Formula, System, Method, Remark, Result
amorphous InGaZnO4 of low density (5.53 g/cm³), "O atom (bonded to 1 Ga and 3 Zn; 3.87 Å from the defect) at an O vacancy holding two H (charge 0; as two H on metals; the missing O was bonded to 4 In; nearest metals In at 2.1 Å, In at 2.3 Å, In at 2.3 Å, In at 2.5 Å and Zn at 3.5 Å)", DFT (r2SCAN), such values missed their lab check; a learned potential made the glass; the structure isn't a minimum in HSE06, ¹⁷O C_Q 4.12 MHz; EFG asymmetry parameter η 0.69
OH-terminated α-cristobalite SiO2(101) bearing 4.9 single Si–OH groups per square nanometer, "C atom (in a molecule with no bond to the surface; bonded to 3 H and C; one of 2 alike) of intact adsorbed 3-hexyne, coverage 0.61 per nm²", r2SCAN on r2SCAN+rVV10 geometries, -, "Q_Bader of C (ground state) 0.01 e; Bader atomic charge q(C) in the core-hole final state, hole charge counted -1.09 e; core-hole-induced increase in the adsorbate's Bader electron count (overestimates CT) 0.04; spread of initial-state C 1s binding-energy shifts over like sites (maximum minus minimum) 0.21 eV"